DFT results

## ε-molybdenum trioxide, Gd-for-Mo substitution, sublattice concentration 1/8
PBEsol+SOC results
net spin magnetic moment per cell: 3.955 μ_B
largest local spin magnetic moment μ_spin: 6.739 μ_B
largest single-atom μ_orb (magnitude): 0.004 μ_B

## orthorhombic Sr4Cu3Ga in Pmm2, Sn-for-Cu substitution (site 2 of 3), sublattice concentration 1/12
r2SCAN+SOC results
density of states N(E) averaged over approximately E_F ± 0.4 eV: 0.624 states/eV per atom

## TiTaCo2 in P4/mmm, (110) surface, 8.0 Å film
r²SCAN results
average nearest-neighbor distance: 2.480 angstrom
separation of the film's two opposite outermost atomic planes: 6.410 angstrom
minimum interatomic distance: 2.390 angstrom

## Nb3Te2 in I4/mmm
vdW-DF3-opt2 results
remark: doubtful: it includes the strain energy of another functional's geometry
E_f: -0.3 eV per atom